Compound & Case & Functional & Remark & net per-cycle Ru growth at 100 °C [atoms/nm²] & net per-cycle Ru growth at 200 °C [atoms/nm²] \\
\hline
Ru deposition on an Ru(0001) substrate by thermal ALD with sequential exposures to Ru(C(CH2)3)(CO)$_3$ and N$_2$O & doses: 10 Pa for 2 s then 100 Pa for 10 s, with 5 s purges, tmm: trimethylenemethane & a mean-field microkinetic model on rev-vdW-DF2 (worse than guessing on published processes) & this model missed its lab check; the model has no sink for the precursor's carbon, so any that stays limits growth; no growth of Ru, with solid C favoured; that may be false, as this functional puts deposition too far uphill & 0.00 & 0.017 \\